Calculated properties

Calculations on Zr2TcRu [Fm-3m] with DFT (r2SCAN) yield a ΔEf of -0.59 eV atom⁻¹.
Calculations on Al2PN [I-42d] with DFT (r2SCAN) yield a ΔEf of -0.99 eV atom⁻¹.
Calculations on Cs2NaAl3F12 [R-3m] with DFT (r2SCAN) yield a ΔEf of -3.67 eV atom⁻¹.
Calculations on LiSrP3O9 [P-1] with r2SCAN+rVV10 yield a ΔEf of -2.68 eV atom⁻¹.
With DFT (r2SCAN), we obtain for Rh2O3(II)-type Al2O3 a ΔEf of -3.21 eV atom⁻¹. Experiment gives Al2O3 (α-corundum, R-3c) a formation enthalpy of -1675.3 kJ/mol, or -3.4727 eV/atom (298 K).
Calculations on V3GeC [Cmcm] with DFT (r2SCAN) yield a ΔEf of -0.54 eV atom⁻¹.
With DFT (r2SCAN), we obtain for Th2CuB10 [Pbam] a ΔEf of -0.55 eV atom⁻¹.
With DFT (r2SCAN), we obtain for ordered Ge0.5Si0.5O2 [C222_1] a ΔEf of -2.37 eV atom⁻¹.